Simulation summary

Calculations on orthorhombic Bi4 Hf1 Pt4 Zr2 (space group Ama2, No. 40) with DFT (r2SCAN) yield an average volume per atom of 24.6 Å^3/atom.

With DFT (r2SCAN), we obtain for Ta3Pt5 (space group Cmmm) an average volume per atom of 16.0 Å^3/atom.

With MACE-MPA-0 (machine-learned potential), we obtain for BaAu2O2 (space group I41/amd) an average volume per atom of 19.3 Å^3/atom.

With r2SCAN+D3(BJ), we obtain for triclinic C8H6I4 (space group P-1, No. 2) (P = 3 GPa) an average volume per atom of 14.3 Å^3/atom.